First-principles data

## unsupported 6-cation-layer HfO2 (101) slab cleaved from the tetragonal P42/nmc phase, indices referred to a 3.6 × 3.6 × 5.2 Å cell, clean surfaces, 2 Nd substituting for Hf and 1 O vacancy per 45 Å² surface cell, dopants in the second cation layer from the surface
r2SCAN on r2SCAN+rVV10 geometries results
remark: the same calculation in r2SCAN+rVV10 missed its lab check; the doped film is only metastable; includes the doped film's leaving its phase with the dopants in the middle
segregation energy from the film's middle (negative if favorable): 0.143 eV per Nd